Simulation summary

compound, symmetry, system, functional, remark, energy relative to the C2 order [meV/atom]
Nb₃P₄Ta, "P1, #1", Cm order, WC, doubtful: it includes the strain energy of another functional's geometry, -0.066
Mg₃O₈Zn₅, "Amm2, #38", -, DFT (PBE), -, 2.494
In2Ga2AlSb5, C2221, -, DFT (PBEsol), doubtful: it relaxed to a cell whose proportions differ from the given one's by over 8%, 0.355
InO₇ScSi₂, "C2/m, #12", -, AM05, doubtful: it includes the strain energy of another functional's geometry, -1.626
CdIn2Se2Te2, Ama2, -, DFT-LDA, doubtful: it includes the strain energy of another functional's geometry, 16.54
Li₂NbO₆Ta, "C2/c, #15", -, HSE06 hybrid DFT, doubtful: it includes the strain energy of another functional's geometry, 0.216
NbP₂Ta, "P1, #1", -, r2SCAN meta-GGA, -, -0.251